First-principles data

DFT (r2SCAN) gives W2CrMoO12 (#44) a volume per atom of 13.9 Å³/atom.